{"formula": "a 4-atom Bi cluster on hydroxylated monoclinic HfO2(-111), with 2.3 terminal OH and 2.3 bridging OH per nm²", "case": "lowest heaped or upright form", "xc": "r2SCAN+rVV10", "d_min(Bi-Bi) in the cluster [Å]": 2.95, "shortest distance to a surface O atom [Å]": 2.98, "total Bader charge of the cluster [e]": 0.12, "m_s of the cluster (Hirshfeld, net) [Bohr magnetons]": 0.0, "E_adh (vs. isolated cluster at its as-adsorbed geometry, positive if bound) [eV]": 1.00}